Calculated properties

With MACE-MPA-0 (machine-learned potential), we obtain for RuCo4Ni in Amm2, No. 38 a G_Hill of 102.3 GPa, a Young's modulus E in the Hill approximation of 264.9 GPa, a νH of 0.294, a polycrystalline longitudinal sound velocity of 6.073 km/s, a polycrystalline shear wave velocity of 3.278 km/s and an elastic-constant Debye temperature TD of 482.7 K.
With SevenNet-0 (machine-learned potential), we obtain for Ba3CaPt6Cu2 in R3m, No. 160 a G_Hill of 27.99 GPa, a Young's modulus E in the Hill approximation of 76.84 GPa, a largest normal-mode wavenumber at the simulation cell's Brillouin-zone center of 170.8 cm^-1, an E_mix (ref. Ca2Pt3Cu and Ba2Pt3Cu, both R-3m) of 17.28 meV atom⁻¹, a νH of 0.372 and a polycrystalline longitudinal sound velocity of 3.442 km/s.